Simulation summary

r2SCAN meta-GGA run on SrCd2Ge2 [I4/mmm] finished: ⟨ε_2^inter⟩ (800–2500 nm) = 17
r2SCAN meta-GGA run on Sc5Mg2Pd2In [P4/mbm] finished: V_zz at the Mg nucleus = 0.45 ×10²¹ V/m², electric field gradient asymmetry η at the magnesium nucleus = 0.77, magnitude of the Mg quadrupole coupling constant = 2.19 MHz, position of the highest-frequency peak in the magnesium NQR spectrum = 0.600 MHz, V_zz at the Pd nucleus = 9.34 ×10²¹ V/m², electric field gradient asymmetry η at the palladium nucleus = 0.07
r2SCAN meta-GGA run on RbNa2RhH6 [P-3m1] finished: mean Bader atomic volume of rubidium = 29.6 Å^3, mean Bader atomic volume of sodium = 10.0 Å^3, mean Bader atomic volume of rhodium = 18.7 Å^3, mean Bader atomic volume of hydrogen = 12.0 Å^3
r2SCAN meta-GGA run on LaCu10Ag [Pmmm] finished: V_zz at the La nucleus = 7.05 ×10²¹ V/m², electric field gradient asymmetry η at the lanthanum nucleus = 0.07, magnitude of the La quadrupole coupling constant = 35.1 MHz, position of the highest-frequency peak in the lanthanum NQR spectrum = 7.52 MHz, V_zz at the Ag nucleus = 5.34 ×10²¹ V/m², electric field gradient asymmetry η at the silver nucleus = 0.14
r2SCAN meta-GGA run on HfVPd6 [P63/mmc] finished: magnitude of m_s(V) with SOC = 1.78 Bohr magnetons
r2SCAN+rVV10 run on CrZrTe4 [P2/m] finished: magnitude of the Zr quadrupole coupling constant = 15.8 MHz, position of the highest-frequency peak in the zirconium NQR spectrum = 4.62 MHz
r2SCAN+rVV10 shifted to the HSE06 gap run on C6H4Ag2N2O5 [P21/c] finished: n(0) = 1.90, ion-clamped dielectric constant = 3.62, refractive index at a wavelength of 589 nm = 1.97, long-wavelength birefringence = 0.228, refractive-index anisotropy at 589 nm = 0.254, Abbe number = 17
HSE06 hybrid DFT run on Gd2ZnPo2O6(SO4)2 [P-1] finished: theoretical smallest direct band-gap energy E_g,dir = 5.65 eV, theoretical band-gap energy (incl. SOC) = 4.91 eV